optB88-vdW//rev-vdW-DF2 predicts that the step N2H4* + F* → NH2NH* + HF* on Mo(110) with a preadsorbed F coverage of 7.1 nm⁻² (periodic surface cell of 1.12 square nanometres) (remark: the same calculation in rev-vdW-DF2 missed its lab check on clean surfaces' barriers; the layer rearranges into a higher form than its reference, and a lower one may exist; an adsorbed state may be short-lived) has an ETS − E(separately adsorbed products) of 0.27 eV.
r2SCAN+rVV10//rev-vdW-DF2 gives the reaction Ru(PF3)* → Ru* + PF3* on Ru(0001) precovered with 9.8 O per nm² (1.02 nm² cell) (remark: the same calculation in rev-vdW-DF2 missed its lab check on clean surfaces' barriers; the layer rearranges into a higher form than its reference, and a lower one may exist; the barrier may be too high, as the path starts above the reactants' lowest state; the saddle has no imaginary mode on a rigid slab) an ETS − E(separately adsorbed products) of 0.93 eV.